| Formula | Symmetry | Case | Theory | Remark | Result |
|---|---|---|---|---|---|
| Ta5Fe4Co | P4/mmm | - | WC | - | near-Fermi-level density of states (DOS, window half-width ≈ 0.2 eV) 0.822 states/eV per atom; spin polarization near the Fermi level 48.96 %; highest spin magnetic moment among all atomic sites 1.158 μ_B |
| C8H9NOSe | P-1 | at 1.5 GPa | HSE06+D3(BJ) | doubtful | average electron effective mass 3.76 mₑ |
| WN2 (tungsten dinitride) | R-3m | - | HSE | - | compression modulus 358 GPa |
| CaLiGa3 | I-4m2 | ε = -4.5% along [100], all other strain components zero | OFR2 | - | near-Fermi-level density of states (DOS, window half-width ≈ 0.2 eV) 0.350 states/eV per atom |